Calculated properties

crystal, space group, case, theory, result, measured
Cs2Bi2O5, Imma, (100) surface, r2SCAN, work function φ 4.84 eV, -
Mn₆CoOs, No. 65, (1 1 0) surface, r2SCAN, surface energy per unit area 2.20 J/m², -
Zr₃O, No. 155, -, r2SCAN, "Drude momentum relaxation time of electrons at 300 K in r2SCAN, with any spin-orbit coupling correction included 17.3 fs; phonon contribution to the resistivity at 77 K from Ziman's formula with the r2SCAN functional and any spin-orbit coupling (SOC) correction 14.97 μΩ-cm; plasma frequency (r2SCAN, with any SOC correction) 1.67 eV; temperature coefficient of the phonon-limited resistivity at 300 K (r2SCAN, with any spin-orbit correction) 0.371 % per K; electrical resistivity anisotropy ratio (max/min) 2.29; phonon-limited resistivity along the most conductive direction at 300 K 63.51 μΩ-cm", -
La₂Zr₂O₅Se₂, No. 139, -, r2SCAN, mass density 5.60 g/cm3; energy above the lowest-energy combination of other phases 15 meV atom⁻¹; crystal binding energy relative to isolated atoms 6.83 eV/atom, -
chalcopyrite-type CuPN₂, -, -, r2SCAN, average volume per atom 9.6 Å3/atom, -
In2Ge2O7, P21, no spin, r2SCAN, computed band gap 2.65 eV, In2Ge2O7 (C2/m): band gap 4.43 eV
Sc2OsIr, Fm-3m, (311) surface, r2SCAN, surface energy per unit area 2.25 J/m², -
zinc-blende BSb, -, -, r2SCAN, average volume per atom 18.1 Å3/atom, -